Calculated properties

rutile titanium dioxide, substitutional Cr on the Ti site, total spin moment of 1 μB in the +1 charge state and 2 μB in the 0 charge state; HSE06 hybrid DFT (remark: depends on the cell's size; such energies were too low in their lab check); vertical emission energy if radiative (electron capture at charge +1) 1.55 eV